crystal; space group; case; method; remark; result
interstitial H in amorphous In-Ga-Zn oxide (In:Ga:Zn = 2:2:1); -; -; hybrid DFT (HSE06); "a learned potential made the glass; not checked against measurements; the RPA puts such levels lower in energy"; standard deviation over sites of the (+1/-1) transition level (only hydride configurations counted for charge -1) 0.24 eV
vacuum-separated ZrO2 (100) slab containing 8 cation planes and constructed from the non-centrosymmetric orthorhombic structure (space group Pca2_1); -; polar axis ∥ c, adsorbate-free; r2SCAN+rVV10; not checked against measurements; "d_1,2 (cation layers numbered from the surface, mean of both surfaces) 2.670 Å; d_2,3 (cation layers numbered from the surface, mean of both surfaces) 2.658 Å; d_3,4 (cation layers numbered from the surface, mean of both surfaces) 2.647 Å; d_4,5 (cation layers numbered from the surface, mean of both surfaces) 2.644 Å"
amorphous In-Ga-Zn oxide (In:Ga:Zn = 3:2:1); -; "O atom (bonded to 1 In and 2 Ga; 3.98 Å from the defect) at interstitial H (charge -1; as a hydroxyl; nearest metals Ga at 2.4 Å, In at 2.8 Å, In at 2.9 Å, In at 3.1 Å and Ga at 3.1 Å)"; HSE06 on r2SCAN geometries; "such values missed their lab check; a learned potential made the glass; metals trap two of the electrons, and in HSE06 such forms are almost never as stable as charge +1; includes a lasting rearrangement of the glass"; ¹⁷O C_Q 6.38 MHz
second intermediate in the aqueous cleavage of the Si-H bond of SiHF2-H by OH⁻; -; "3 further explicit waters, etchant at 1 mol/L, associative path; at this point: with the bond broken and a new group on the center"; ωB97M-V/SMD//B3LYP-D4; -; "intrinsic atomic orbital partial charge on the central silicon atom 1.80 e; IAO charge on the leaving H -0.64 e; Si-O WBO (newly formed bond) 0.86"
reaction Pt(MeCp)(CH3)3* + H* → Pt(CH3)3* + MeCpH* on Si-terminated PtSi(011) (axes b < a < c); -; MeCpH: 1-methylcyclopentadiene; RPBE//rev-vdW-DF2; "the saddle is only one stage's, and another may be higher; a much lower path may exist; DFT didn't follow the whole path"; energy barrier measured from the isolated adsorbed reactants 1.67 eV
Si vacancy on the Ca-terminated (010) surface of CrB-type CaSi; -; non-reconstructed surface, lowest-γ termination; PBEsol + transition-state theory with r2SCAN vibrations; "the same calculation in r2SCAN missed its lab check on pure metals' adatoms; uses lower magnetic states in which it wasn't relaxed"; "log10 D of the defect itself, not weighted by its concentration, in cm²/s at 300 °C along [001] -19.4; log10(δD_s / cm³ s⁻¹) at 100 °C along [001], stoichiometric crystal -55.0; log10(δD_s / cm³ s⁻¹) at 300 °C along [001], stoichiometric crystal -38.8; log10(δD_s / cm³ s⁻¹) at 400 °C along [001], stoichiometric crystal -34.4"
alpha-alumina; R-3c, No. 167; complex formed by a native O interstitial and C replacing Al, charge +2, spin 1/2, about C1 symmetry, nucleus: O with 1 O at 1.40 Å and 1 C at 1.41 Å, part of the defect, 2.08 Å from the atom with the most spin; PBEsol on HSE06 geometries; -; "isotropic ¹⁷O hyperfine constant A_iso -143 MHz; ¹⁷O anisotropic HFCC A_aniso (A∥ = A_iso + 2A_aniso) -22.2 MHz; spin density integrated over the atom's Voronoi cell 0.135 electrons"
amorphous SiO2 with 4.1 OH/nm²; -; (diethylamino)trimethylsilane adsorbed, in-plane cell area 1.45 nm²; transition-state theory on optB88-vdW//r2SCAN+rVV10; "not checked against measurements; one patch of a glass that a learned potential made; the slab has a lower form"; "Arrhenius E_des for intact molecular desorption at 250 °C 1.16 eV; log10 of the rate constant for non-dissociative desorption in s⁻¹ at 150 °C 4.9; log10 of the rate constant for non-dissociative desorption in s⁻¹ at 250 °C 7.6; log10 of the rate constant for non-dissociative desorption in s⁻¹ at 350 °C 9.4; log10 of the rate constant for non-dissociative desorption in s⁻¹ at 450 °C 10.7"
amorphous In-Zn mixed oxide with a molar In-to-Zn ratio of 5:1; -; "In atom (neighbours O at 2.04, 2.06 and 2.07 Å; nearest metal Zn at 3.09 Å; 1.73 Å from the defect) with the most spin in its sphere at an O vacancy (charge +1; the missing O was bonded to 1 In and 2 Zn; nearest metals In at 1.7 Å, Zn at 2.1 Å, Zn at 2.7 Å, In at 3.6 Å and In at 3.6 Å)"; DFT (r2SCAN); "not checked against measurements; a learned potential made the glass; this method's Ga and In couplings were 30 to 70% too small in two measured radicals; the isotropic part lacks core polarization; this form is never the stable one in HSE06"; "A_iso(¹¹⁵In) 3352 MHz; ¹¹⁵In A-tensor principal value (smallest by absolute value) 3247 MHz; principal ¹¹⁵In hyperfine coupling constant of intermediate magnitude 3249 MHz; principal hyperfine parameter Aii of ¹¹⁵In (largest in magnitude) 3560 MHz"
Ta at the coincidence-lattice interface between Cu(111) and Si-terminated 3C-SiC(111); -; Γ = 1/0.72 atoms/nm², 13:9 interface supercell, twisted by 13.9°, SiC lattice strained -1.4% and -1.4%; DFT (r2SCAN); "this method missed its lab check; an idealized interface, with no sites tried inside the SiC; the conductor would break within itself first; includes a transfer of charge that parted faces wouldn't have"; "Rice-Wang ΔW_sep per solute, solute retained on the cleaved SiC surface (< 0 embrittling) 1.36 eV; ΔW_sep (solute on the SiC fracture surface) 0.30 J m-2"
amorphous InGaZnO4; -; "Zn atom (neighbours O at 1.91, 1.99, 2.04 and 2.13 Å; nearest metal Ga at 2.91 Å; 2.12 Å from the defect) at an O vacancy (charge +2; the missing O was bonded to 2 In and 2 Zn; nearest metals Zn at 2.1 Å, In at 2.3 Å, In at 2.4 Å, Zn at 2.6 Å and Ga at 3.2 Å)"; DFT (r2SCAN); "such values missed their lab check; a learned potential made the glass; the sign means little, as η is near 1"; "⁶⁷Zn C_Q 24.8 MHz; EFG tensor asymmetry 0.92"
gas-phase reaction YCl3(AsH3) → YCl3 + AsH3; -; -; a collision-limit estimate on ωB97M-V//PBE0-D3(BJ); not checked against measurements; "log10 of the upper limit to the high-pressure-limit rate constant (s⁻¹) at 200 °C 9.2; log10 of the upper limit to the high-pressure-limit rate constant (s⁻¹) at 300 °C 10.5; log10 of the upper limit to the high-pressure-limit rate constant (s⁻¹) at 400 °C 11.4"
β-phase Si3N4 (10-10) surface functionalized with NH2 at 4.5 groups/nm² and NH at 4.5 groups/nm²; -; etch step (*N)3Si(NH2) + H2O(g) → (*N)3Si(OH) + NH3(g) (H2O replacing NH2), A_cell = 1.32 nm²; HSE06-D3(BJ)//r2SCAN+rVV10; -; "calculated E_gap (thin slab, incl. surface states, before reaction) 4.67 eV; energy of the highest occupied state of the initial slab, referenced to vacuum -5.52 eV; vacuum-referenced lowest unoccupied eigenvalue of the slab prior to the step -0.85 eV; calculated band gap Eg of the thin slab after reaction (surface states included, any gas-phase product removed) 4.66 eV; highest occupied eigenvalue of the reacted slab, referenced to the vacuum level, with no gas-phase products present -5.54 eV; E_LUMO − E_vac of the slab (after the step, any gaseous product desorbed) -0.88 eV"
amorphous Ta2O5 with 4.7 OH/nm²; -; "reaction O-H* + Ru(EtCp)2 → O-Ru(EtCp)* + EtCpH (Ru(EtCp)2 = bis(ethylcyclopentadienyl)ruthenium) at a full inhibitor layer of aniline (bound by aniline + OH* → C6H6N* + H2O; 3.9 per nm²), less one molecule per cell,, 1.27 nm² periodic slab, gas held at 10 Pa"; transition-state theory on ωB97M-V//r2SCAN+rVV10; "not checked against measurements; one patch of a glass that a learned potential made; the slab has a lower form; with estimated vibrations"; "kB T² d ln k_des/dT for the gaseous product at 250 °C 1.76 eV; lg(k_des/s⁻¹) for gaseous product desorption, T = 250 °C 2.6"
wurtzite-type Al0.67Sc0.33N with boron substituted on 16.7% of the cation sites; -; (0001) film under -2% biaxial strain, one quasirandom Al24Sc16B8N48 supercell, lowest of the unconstrained polarization-reversal paths found, 48 f.u. reversed; r2SCAN+rVV10; -; "average volume per cation in the transition-state structure 21.53 Å^3; transition-state c/a ratio 1.585; calculated band gap (at the transition state) 2.53 eV"
amorphous silicon oxycarbide with 9% C and without H, containing one interstitial Na atom; -; EF halfway between the valence and conduction band edges; DFT (r2SCAN); "not checked against measurements; the glass is a bond-switching model"; q of the most stable charge state 1 e
SiO2/4H-SiC structure (polar faces) after nitridation; -; "Si atom (bonded to 1 O at 1.62 Å, 2 N at 1.75 to 1.76 Å and 1 Si at 2.32 Å; 1.4 Å from the defect's centre; 2.0 Å into the amorphous SiO2 from the interface at the Si face (0001) of 4H-SiC) at an O vacancy (charge 0; 3.0 Å into the amorphous SiO2 from the interface at the Si face (0001) of 4H-SiC) in a stack"; HSE06 ΔSCF; "atoms' shifts narrowly missed their lab check; one small model of the interface; the frozen core made Si's shifts 12% too large in test molecules; includes this model's interface dipole"; Si 2p core-level shift (CLS) referenced to the average binding energy inside the 4H-SiC with the defect absent 0.95 eV
interstitial oxygen just below the rhodium (111) surface; -; least strongly bound atom of the O adlayer (5.3 nm⁻², 3 per cell), lowest-energy site at a depth of 2.15 to 4.3 Å, other adatoms remaining on the surface; BEEF-vdW on rescaled rev-vdW-DF2 geometries; the same calculation in rev-vdW-DF2 missed its lab check on pure metals; energy relative to adsorbed O 2.88 eV
gas-phase ion-pair formation e⁻ + SbH2(NEtMe) → SbH2⁻ + NEtMe⁺ (rearranged) + e⁻; -; -; r2SCAN-D4//ωB97X-D3(BJ); not checked against measurements; thermochemical threshold Eth(0 K) 5.86 eV
ligand substitution reaction [In(C3H4N2)(H2O)5]³⁺ + C3H4N2 → [In(C3H4N2)2(H2O)4]³⁺ + H2O in water; -; ligand, in any protonation state: pyrazole; ωB97M-V/SMD//B3LYP-D4 with no outer waters; "this method missed its lab check; the method's mean absolute error on like measurements is 8.1 log units; a structure keeps a stray imaginary mode"; "log10 of the complex formation constant at 25 °C 3.1; standard Gibbs free energy of reaction at 25 °C -17.4 kJ mol⁻¹"
clean Cu(111); -; "reaction Ru(EtCp)2 → Ru(EtCp)* + EtCp* (Ru(EtCp)2 = bis(ethylcyclopentadienyl)ruthenium) at a full inhibitor layer of butylamine (bound by BuNH2 → C4H10N* + ½ H2; 6.1 per nm²), less one molecule per cell,, 1.48 nm² periodic slab, gas held at 10 Pa"; transition-state theory on optB88-vdW//r2SCAN+rVV10; "not checked against measurements; from a constrained structure, not a true saddle; the inhibitors move aside, over an unknown barrier; with estimated vibrations"; base-10 logarithm of the unimolecular rate constant from the adsorbed state in s⁻¹ at 250 °C -47.1
extra Te atom at an interstitial site inside free-standing monolayer GaTe; -; -; r2SCAN+rVV10; "the same atoms are lower as another defect; not checked against measurements"; "formation energy in the neutral charge state (μ_Te from bulk Te) 1.45 eV; formation energy of the neutral defect under Ga-rich conditions 2.17 eV; formation energy of the neutral defect under Te-rich conditions 1.45 eV"
the gas-phase dissociative ionization e⁻ + SiH3(NMe2) → SiH2(NMe2)⁺ + H + 2 e⁻; -; -; ωB97M-V//ωB97X-D3(BJ); not checked against measurements; thermochemical threshold Eth(0 K) 9.98 eV
ZnF2 (110) surface; -; reaction Zn(Me2amd)* + F* → Zn vacancy + ZnF(Me2amd)(g) (Me2amd = N,N'-dimethylacetamidinate) at a top Zn atom (originally bonded to 5 F), 1.65 nm² slab cell; ωB97M-V//r2SCAN+rVV10; not checked against measurements; etch product desorption energy 3.97 eV
Br atom loss from gaseous AlBr2I to form AlBrI; -; -; PBE0-D3(BJ)//ωB97X-D3(BJ); not checked against measurements; bond dissociation energy at 0 K 4.05 eV
the reaction PhEt* + O* → cyclo[C(CHCH3)CHCHCHCHCH]* + OH* on Ru(10-11); -; PhEt: ethylbenzene; rev-vdW-DF2; not checked against measurements; reaction energy with each species adsorbed separately -0.04 eV
[Ge(C2H4NO2)(OH)5]2− in water; -; "octahedral, singlet, ligand bound by 1 amine N; ligand, in any protonation state: glycinate"; B3LYP-D4/C-PCM with no outer waters; -; highest harmonic frequency 3814 cm^-1
sinoite (disilicon dinitride oxide); -; Si-site vacancy, charge +1, spin 1/2, about C1 symmetry, nucleus: Si with 1 O at 1.62 Å and 3 N at 1.71 to 1.74 Å, 3.49 Å from the atom with the most spin; PBEsol on HSE06 geometries; the state is in doubt; spin density integrated over the atom's Voronoi cell 0.002 electrons
C49 hafnium disilicide; Cmcm, No. 63; orientation-averaged, single crystal, diffuse surface scattering (p = 0); r2SCAN + spin-orbit coupling + a Boltzmann size-effect model; "not checked against measurements; its bulk resistivity comes from a calculation that missed its lab check"; "electrical resistivity as a 5 nm thin film at 295 K 49.0 uOhm cm; electrical resistivity as a 10 nm thin film at 295 K 36.4 uOhm cm; electrical resistivity as a 20 nm thin film at 295 K 29.4 uOhm cm; electrical resistivity as a 50 nm thin film at 295 K 25.1 uOhm cm"
amorphous In-Ga-Zn-O (In:Ga:Zn = 3:1:2); -; "In atom (neighbours O at 2.07, 2.11, 2.12, 2.20 and 2.37 Å; nearest metal Zn at 3.02 Å; 2.43 Å from the defect) at an O vacancy (charge +1; the missing O was bonded to 4 In; nearest metals In at 1.9 Å, In at 2.2 Å, In at 2.3 Å, In at 2.4 Å and Ga at 3.4 Å)"; LAK on r2SCAN geometries; "not checked against measurements; a learned potential made the glass; it may ionize in a larger cell; the isotropic part lacks core polarization"; "A_iso(¹¹⁵In) 237 MHz; ¹¹⁵In A-tensor principal value (smallest by absolute value) 224 MHz; principal ¹¹⁵In hyperfine coupling constant of intermediate magnitude 226 MHz; principal hyperfine parameter Aii of ¹¹⁵In (largest in magnitude) 260 MHz"
Co(CH2CHCH2)* dissociation to Co(CH2CHCH)* + H* on the CoAl(110) surface exposing both Al and Co; -; -; harmonic transition-state theory on RPBE//rev-vdW-DF2; the program warned about an electronic state; "log10(kf/s⁻¹) at 200 °C 6.4; log10(kf/s⁻¹) at 300 °C 7.4; log10(kf/s⁻¹) at 400 °C 8.2"
InP; F-43m; in shear on (111) along [11-2], other stresses relaxed; DFT (PBEsol); not checked against measurements; engineering shear strain γ at the ideal shear strength 31.5 %